First-principles data

| crystal | space group | system | experiment | functional | result |
|---|---|---|---|---|---|
| Al2CoNi | Pmma | (010)-plane biaxial strain: -1% | - | vdW-DF-cx | N(E) within ~0.2 eV of EF 0.601 states/eV per atom |
| Ti3Ru4 | I4/mmm | - | - | LAK | N(E) within ~0.2 eV of EF 0.967 states/eV per atom |
| ordered ScP0.5Sb0.5 | P63/mmc | with the lattice vectors of Sc2PBi | - | HSE06 | N(E) within ~0.2 eV of EF 0.173 states/eV per atom; Voigt–Reuss–Hill shear modulus 49.67 GPa; Young's modulus E in the Hill approximation 122.4 GPa; second-order elastic constant C11 124.2 GPa; second-order elastic constant C12 40.87 GPa; second-order elastic constant C13 53.78 GPa |
| CsNaCd2Sb2 | P-3m1 | -1.5% uniaxial strain along [1-100] | - | GGA-PBEsol | N(E) within ~0.2 eV of EF 0.061 states/eV per atom; strain energy Es 1.176 meV atom⁻¹; uniaxial normal stress (compression negative) -0.764 GPa |
| MgRuIn | Amm2 | - | - | r²SCAN | N(E) within ~0.2 eV of EF 0.380 states/eV per atom |
| MgZr4InC2 | P-6m2 | - | - | vdW-DF-cx | N(E) within ~0.2 eV of EF 0.615 states/eV per atom |
| BiGaSn | I4mm | (100)-plane biaxial strain: -1% | - | HSE06 | N(E) within ~0.2 eV of EF 0.391 states/eV per atom; Fermi velocity averaged over the Fermi surface 13.25 10⁵ m/s; strain energy Es 1.205 meV atom⁻¹; mean in-plane normal stress in the tension-positive convention -0.872 GPa |
| MnRh | Pm-3m | - | MnRh (tetragonal CuAu (L1_0) type, P4/mmm): ordered moment 2.3 μB (for Mn, 77 K, neutron diffraction) | BEEF-vdW | N(E) within ~0.2 eV of EF 0.865 states/eV per atom; Fermi velocity averaged over the Fermi surface 3.658 10⁵ m/s; spin polarization near the Fermi level 76.91 %; largest local spin magnetic moment μ_spin 3.546 Bohr magnetons |